Simulation summary

## wurtzite AlN (P63mc), C on N's site next to Li on Al's site, charge -2, spin 1/2, about C3v symmetry, nucleus: Al with 4 N at 1.90 to 1.94 Å, 2.8 Å from the atom with the most spin
r2SCAN on HSE06 geometries results
remark: the isotropic part lacks core polarization
isotropic component of the aluminum-27 hyperfine interaction: -8.75 MHz
²⁷Al anisotropic hyperfine constant b (A∥ = a + 2b): 0.73 MHz

## theta-Al$_{2}$O$_{3}$, Al monovacancy paired with N on the O site, charge -3, spin 1/2, on the Al site with 4 O at a mean 1.77 Å and the O site with 3 Al at a mean 1.83 Å, about Cs symmetry, nucleus: Al with 6 O at 1.84 to 1.97 Å, part of the defect, 3.87 Å from the atom with the most spin
DD-PBE0 on HSE06 geometries results
remark: the isotropic part lacks core polarization
isotropic component of the aluminum-27 hyperfine interaction: -0.09 MHz
²⁷Al anisotropic hyperfine constant b (A∥ = a + 2b): 0.39 MHz